Computed values

At the r2SCAN on HSE06 geometries level, P on Si's site next to P on Si's site in Si2N2O (Cmc21) (charge +1, spin 1/2, about C1 symmetry, nucleus: P with 3 N at 1.66 to 1.67 Å, part of the defect and with the most spin) (remark: this charge is never the stable one; the isotropic part lacks core polarization) shows an isotropic ³¹P hyperfine coupling a of 3543 MHz and an axial ³¹P hyperfine coupling b (A∥ = a + 2b) of 172 MHz. At the harmonic transition-state theory on optB88-vdW//rev-vdW-DF2 level, the reaction HCOOH* → HCOO* + H* on Ru(0001) precovered with 4.9 C2H5 per nm² (1.02 nm² cell) (remark: the same calculation in rev-vdW-DF2 missed its lab check on clean surfaces' barriers; the layer has a lower arrangement that the search missed; the search may have missed a lower arrangement of the layer; any barrier to entering the layer is left out) shows a log10 of the reaction probability per collision from the gas (300 °C, if the layer doesn't block it) of 0.0. At the DFT-PBEsol level, a freestanding 1.1 nm thick membrane with (11-20) surface orientation, made of Co (P6_3/mmc, no. 194) (9-layer slab) (remark: a lower magnetic state may have been missed) shows a density of states at the Fermi level of 0.827 states/(eV atom). According to DFT-HSE06, the F-Mg pair (F_O–Mg_Si) in low quartz (SiO2) (μ_tot(q = +1) = 0 μB, μ_tot(q = 0) = 1 μB) (remark: it has rearranged away from the named sites; from an extrapolated curve; such values missed their lab check) has a relaxation energy (charge +1, from the geometry of charge 0) of 2.27 eV. At the DD-PBE0 on HSE06 geometries level, Cl on C's site next to interstitial N in 4H-SiC (P63mc) (4H polytype, charge -1, spin 1/2, on the hexagonal site of C, about Cs symmetry, nucleus: C with 4 Si at 1.83 to 1.90 Å, 1.9 Å from the atom with the most spin, mean of 3 alike) shows an isotropic ¹³C hyperfine coupling a of 51.8 MHz, an axial ¹³C hyperfine coupling b (A∥ = a + 2b) of 4.49 MHz and a net spin on the atom (in its Voronoi cell) of 0.056 electrons. According to HSE06 on r2SCAN geometries, GaAlAs2:Se (P-4m2, [Se] = 6.8×10²⁰ cm⁻³, 3.12% of As sites) (chemically ordered alloy, periodic neutral impurities, r2SCAN lattice of the undoped host, spin-orbit coupling neglected) (remark: not checked against measurements; the sampled k-points may miss some valleys) has a Fermi level above the conduction band edge (undoped host with as many electrons in jellium) of 0.395 eV. At the DFT (LDA) level, an antiparallel bilayer of CdI2-type ZnBr2 on SnS2 midway between AbC AcB and AbC BaC stacking (atomic planes listed from the bottom, A/B/C for anions, layers strained to share one in-plane unit cell) (remark: not checked against measurements) shows an energy relative to AbC AcB stacking of 14.58 meV per unit cell, an interlayer spacing between the facing atomic planes of 3.142 Å and an electrostatic potential step (vacuum above minus below) of 126.5 mV. According to G0W0@ωB97X-D3(BJ)//ωB97X-D3(BJ), gaseous La(NMe2)2(OH) (name: bis(dimethylamido)(hydroxo)lanthanum) (remark: not checked against measurements) has a binding energy of occupied level 1 (counted from the highest, with levels of like energy grouped) of 7.4 eV, a binding energy of occupied level 2 (counted from the highest, with levels of like energy grouped) of 7.8 eV, a binding energy of occupied level 3 (counted from the highest, with levels of like energy grouped) of 9.5 eV, a binding energy of occupied level 4 (counted from the highest, with levels of like energy grouped) of 10.0 eV, a binding energy of occupied level 5 (counted from the highest, with levels of like energy grouped) of 10.4 eV and a binding energy of occupied level 6 (counted from the highest, with levels of like energy grouped) of 10.7 eV.